Calculations on Be3CdHg3S7 (R3m) (+1% uniaxial strain along [0001]) with r²SCAN yield a volume of 20.6 Å³ per atom.
With DFT-LDA, we obtain for CdBH5 (C2/c, #15) (-1.5% biaxial strain in (001), no Poisson relaxation) a mean electron effective mass of 0.55 electron masses.
With GGA-PBEsol, we obtain for NbMnFe (Imma) a density of states within about 0.2 eV of the Fermi level of 1.276 states/eV per atom.
Calculations on RuZrNbN2 (R3m, #160) (-2% [0001] uniaxial strain) with optB86b-vdW yield a density of states within about 0.2 eV of the Fermi level of 0.604 states/eV per atom.